DFT results

r2SCAN meta-GGA run on SrPd₂Ga₃ (Cmcm) finished: CIELAB lightness L* = 80, CIE 1976 a* coordinate = -2, CIELAB b* (+ yellow, − blue) = 4, CIELAB chroma C* = 5
r2SCAN meta-GGA run on MgPd₅In₂ (I4/mmm) finished: CIELAB lightness L* = 80, CIE 1976 a* coordinate = 3, CIELAB b* (+ yellow, − blue) = 7, CIELAB chroma C* = 7
r2SCAN meta-GGA run on ScNbRh₆ (Fm3̄m) finished: CIELAB lightness L* = 85, CIE 1976 a* coordinate = 0.00, CIELAB b* (+ yellow, − blue) = 4, CIELAB chroma C* = 4
r2SCAN meta-GGA run on Co₄Si (I4/m) finished: CIELAB lightness L* = 82, CIE 1976 a* coordinate = -1, CIELAB b* (+ yellow, − blue) = 3, CIELAB chroma C* = 3